cubic PbHfO3 (Pm-3m), started as Pmmm by HSE06 (remark: doubtful: it includes the strain energy of another functional's geometry) => total-energy difference E − E_Pm-3m 0.01 meV/atom
YAlO3 (Pnma) by PBE (remark: doubtful: it includes the strain energy of another functional's geometry) => total-energy difference E − E_Pm-3m -149.8 meV/atom